Calculations on YbNiAl (P-62m) with r2SCAN yield a volume of 17.5 Å³/atom.
With VASP (PBEsol with hybrid band edges), we obtain for CuAlO₂ co-doped with 10^20.3 cm⁻³ Mg and 10^16 cm⁻³ Ag and grown at 1100 °C with an anion share of 1 and a Cu share of 0.9 a log10 of the compensating charge per cm³ of 18.71 and a supersaturation of -0.0367 eV.
Calculations on SrSeCl (C2/m) with vdW-DF-cx yield a net magnetic moment of 0.00 μB/atom.
Calculations on SiTe (R-3m) with r2SCAN+D4 yield a net magnetic moment of 0.00 μB/atom.
Calculations on the (10-11) surface of Ba3YTe2Se3 (P63/mcm) with r2SCAN+rVV10 yield a surface energy of 0.68 J/m2.
Calculations on Lu₂Pt (P-3m1) with r2SCAN yield a net magnetic moment of 0.00 μB/atom.
Calculations on LaAuPb (P-62m) (no spin) with r2SCAN yield a formation energy of -0.75 eV/atom.
Calculations on Sr₄Ca₂Se₃Cl₆ (P31m) with r2SCAN+rVV10 yield a hole self-trapping energy of 0.41 eV, a depth of the self-trapped hole's level of 1.42 eV and a hole hopping barrier of 0.16 eV.
Calculations on LaNiZn (P-62m) with r2SCAN yield a density of 7.38 g/cm³, an energy above competing phases of 7 meV/atom, a cohesive energy of 3.70 eV/atom and a states at Fermi level of 0.70 per eV per atom.
Calculations on Ca2TeI2 (R-3m) with r2SCAN+rVV10 yield a formation energy of -1.88 eV/atom.
Calculations on Er2(C2O4)(HPO3)2·4H2O (P-1) with an optimally tuned hybrid (PBE-based) (remark: 4f levels left out) yield a computed excess of the least direct gap over the band gap, by the optimally tuned hybrid of 0.05 eV, a tuned share of exact exchange at short range of 42.5 % and a spread of the Wannier function that it's tuned on of 0.75 Å².
Calculations on Sn in Cu at 400 °C with VASP (PBE) yield a solute-vacancy binding energy of 0.393 eV, an exchange barrier of 0.372 eV, an activation energy of the solute's diffusion of 1.51 eV and a log10 of the solute's D in cm²/s of -13.34.
With r2SCAN, we obtain for Ca₂IrGaC₆ (P-6m2) a net magnetic moment of 0.00 μB/atom.
Calculations on Ge with 50% Si, doped with 10^20 cm⁻³ Ga, grown at 650 °C with our DFT code (r2SCAN) (remark: in holes, at the solubility limit) yield a log10 of the doping limit per cm³ of 20.42.
Calculations on BaPtP (P2₁3) (face: (1 1 0)) with a learned potential, on slabs that it relaxed and DFT didn't yield a mean surface energy of the equilibrium shape, from slabs that a learned potential relaxed and DFT didn't of 0.95 J/m², a share of the equilibrium shape on its main form of face, from slabs that a learned potential relaxed and DFT didn't of 53 %, a flatness of the equilibrium shape, from slabs that a learned potential relaxed and DFT didn't of 1, an elongation of the equilibrium shape, from slabs that a learned potential relaxed and DFT didn't of 1, a sphericity of the equilibrium shape, from slabs that a learned potential relaxed and DFT didn't of 0.96 and a share of the equilibrium shape on {110}, from slabs that a learned potential relaxed and DFT didn't of 53 %.
With r2SCAN+rVV10, we obtain for BaAs₄O₆Te (P6/mmm) a formation energy of -1.54 eV/atom.
With PBE, we obtain for the (112) surface of ThSi2 (I41/amd) a surface energy of 0.90 J/m2.
Calculations on LiAg₂VO₄ (Pmn2₁) with r2SCAN yield a density of 5.32 g/cm³, an energy above competing phases of 24 meV/atom and a cohesive energy of 4.59 eV/atom.
Calculations on NbIrPt (Imm2) with r2SCAN yield a computed band gap of 0.00 eV.
Calculations on a (130)-oriented surface of TlCaI₃ (Cmcm) with r2SCAN+rVV10 (remark: perhaps lowered by a distortion) yield a surface energy of 0.02 J/m2.
With HSE06, we obtain for zircon-type HfSiO₄ a computed band gap of 7.24 eV. Measurements on HfSiO4 (amorphous) find a band gap of 6.0 eV.
With our DFT code (PBEsol), we obtain for ZrO2: monoclinic ZrO2 with 2 O, 1 Si and 1 H added, and 1 Zr removed, in charge state −1, structure 015c2c an energy from the start of -1.74 eV.
Calculations on HfO2: polar orthorhombic HfO2 with 1 F, 1 Si and 1 H added, and 1 Hf removed, in charge state +2, structure e19a11 with our DFT code (PBEsol) yield an energy from the start of -0.71 eV.
With r2SCAN, we obtain for the (110) surface of Ni2TaGa (Fm-3m) (no spin) a surface energy of 2.09 J/m2.